Simulation summary

Compound; Symmetry; Theory; Power conversion efficiency under lamp illumination [%]; FF under lamp light [%]; Isc per watt of incident lamp light [mA/W]; Voc (lamp illumination) [V]
Ga5As3P2; C2; a photovoltaic cell's simulation (drift-diffusion, with HSE06's gap and AMSET on r2SCAN's bands); 31.8; 79; 463; 0.87